Computed values

We ran r²SCAN on LiCu₃ (Pm3̄m) (sheared by +1.2% between the [110] and [001] axes) (remark: doubtful) and found that its avg. Fermi velocity vF is 7.720 10⁵ m/s.
We ran vdW-DF-cx on ordered PdIn₀.₅Al₀.₅ (P4/mmm) (remark: doubtful) and found that its avg. Fermi velocity vF is 8.144 10⁵ m/s.
When BaNi (P6₃/mmc) is calculated with HSE (remark: doubtful), the avg. Fermi velocity vF is 4.146 10⁵ m/s.
We ran HSE on CV2 (P-3m1) (+3% uniaxial strain along [0001]) (remark: doubtful) and found that its avg. Fermi velocity vF is 2.581 10⁵ m/s.
We ran LDA on ZnRh₂Pt (I4/mmm) and found that its avg. Fermi velocity vF is 1.931 10⁵ m/s.
When MgScGe₂ (P4/mmm) is calculated with MS-B86bl (remark: doubtful), the avg. Fermi velocity vF is 7.053 10⁵ m/s.
We ran HSE on Ag₃Al (Pmm2) (remark: doubtful) and found that its avg. Fermi velocity vF is 11.46 10⁵ m/s.
We ran LDA+SOC on L12 Ni₃Ge (under biaxial strain of -3% in the (111) plane) and found that its avg. Fermi velocity vF is 1.523 10⁵ m/s.